Simulation summary

At the HSE06 hybrid DFT level, chromium on the titanium site in tetragonal strontium titanate (space group I4/mcm, No. 140) (M_tot = 1 μ_B at q = +1, M_tot = 2 μ_B at q = 0) (remark: the carrier changes its orbital on the way; depends on the cell's size; may include a distortion of the host itself; such barriers missed their lab check, and real ones can be far lower) shows a classical e⁻ capture barrier (CCD curve crossing, q_initial = +1) of 0.39 eV, an electron capture barrier from Marcus theory (initial charge state +1) of 0.35 eV and a nonradiative hole capture barrier in the Marcus approximation, charge state 0 before capture of 0.01 eV. According to HISS, carbon on the aluminum site in wurtzite aluminum nitride (M_tot = 0 μ_B at q = +1, M_tot = 1 μ_B at q = 0) (remark: one vibration describes it poorly; the carrier changes its orbital on the way; from an extrapolated curve; such barriers missed their lab check, and real ones can be far lower) has a classical e⁻ capture barrier (CCD curve crossing, q_initial = +1) of 0.09 eV. According to DD-r2SCAN, germanium on the silicon site complexed with a hydrogen interstitial in β-silicon nitride (M_tot = 1 μ_B at q = 0, M_tot = 0 μ_B at q = -1) (remark: it has rearranged away from the named sites; one charge is never the lowest (negative U); such barriers missed their lab check, and real ones can be far lower) has a classical e⁻ capture barrier (CCD curve crossing, q_initial = 0) of 1.49 eV, an electron capture barrier from Marcus theory (initial charge state 0) of 1.70 eV and a nonradiative hole capture barrier in the Marcus approximation, charge state -1 before capture of 0.74 eV. At the DD-r2SCAN level, Mg on Zn's site next to a vacancy of O in wurtzite ZnO (space group P63mc) (net spin 1 μB at charge +1 and 0 μB at charge 0) (remark: one charge is never the lowest (negative U); the pair isn't bound at some charges; from an extrapolated curve; such barriers missed their lab check, and real ones can be far lower) shows a classical e⁻ capture barrier (CCD curve crossing, q_initial = +1) of 0.01 eV.